Computed values

Task: estimate the r2SCAN result for Ba3Ru2O9 in R-3c.
Answer: net moment 0.29 μB/atom

Q: What does r²SCAN+U give for the potassium iron fluoride K$_2$FeF$_4$ in No. 139?
A: The net moment is 0.00 μB/atom.

Task: estimate the r2SCAN result for the silver gallium chromium sulfide AgGaCr$_4$S$_8$ in No. 216.
Answer: net moment 0.00 μB/atom

Task: estimate the r²SCAN+U result for CuNiF4 in P21/c.
Answer: net moment 0.00 μB/atom

Task: estimate the r²SCAN+U result for Rb2NiF4 in I4/mmm.
Answer: net moment 0.00 μB/atom

Q: What does r²SCAN+rVV10 give for the rubidium cobalt selenide Rb$_2$CoSe$_2$ in No. 72?
A: The net moment is 0.00 μB/atom.

Q: What does r2SCAN give for the scandium iridium oxide Sc$_2$IrO$_6$ in No. 136?
A: The net moment is 0.00 μB/atom.

Q: What does r2SCAN give for the strontium manganese arsenide SrMn$_2$As$_2$ in No. 139?
A: The net moment is 0.00 μB/atom.

Q: What does r2SCAN give for EuIr2P2 in P3221?
A: The net moment is 0.00 μB/atom.

Task: estimate the r2SCAN result for the lanthanum iron aluminum sulfide La$_3$FeAlS$_7$ in No. 173.
Answer: net moment 0.00 μB/atom

Task: estimate the r2SCAN result for PuPt in Cmcm.
Answer: net moment 0.00 μB/atom
In experiments on PuPt (Cmcm), the saturation moment per atom is 0.1 μB (CrB type, approximate, magnetization).

Q: What does r2SCAN give for the strontium iron nitride Sr$_2$FeN$_2$ in No. 2?
A: The net moment is 0.08 μB/atom.

Q: What does r²SCAN+U give for the magnesium vanadium oxide Mg$_2$VO$_3$ in No. 71?
A: The net moment is 0.00 μB/atom.

Task: estimate the r2SCAN result for the iron aluminum germanide Fe$_2$AlGe in No. 225.
Answer: net moment 0.00 μB/atom

Task: estimate the r2SCAN result for YbNiAl2 in Cmcm.
Answer: net moment 0.00 μB/atom

Q: What does r²SCAN+U give for K2Co3V2O8(OH)2 in C2/m?
A: The net moment is 0.00 μB/atom.